formula & case & theory & remark & result \\
\hline
am-HfO2 with a surface OH concentration of 6.7 per nm² & C atom (bonded to 3 H and O; one of 4 alike) of intact adsorbed Hf(OMe)4, adsorbed at an areal density of 0.84/nm² & r²SCAN+rVV10 & one small patch, and a learned potential made the glass & smallest bond length d(C–H) 1.09 Å; d_max(C–H) 1.10 Å; C–O bond length 1.41 Å; vertical distance above the highest heavy atom of the adsorbate-free surface -0.4 Å \\
am-SiO2 with a surface OH concentration of 4.1 per nm² & C atom (in C12H33HfN4; bonded to 3 H and N; C-N 1.44 Å; one of 3 alike) of reacted Hf(NEtMe)4 (turned into C12H33HfN4 (with H from the slab, on O)), adsorbed at an areal density of 0.69/nm² & r²SCAN+rVV10 & one small patch, and a learned potential made the glass; the surface is metastable, as it has a lower form; other products may be lower & smallest bond length d(C–H) 1.09 Å; d_max(C–H) 1.10 Å; vertical distance above the highest heavy atom of the adsorbate-free surface 0.7 Å \\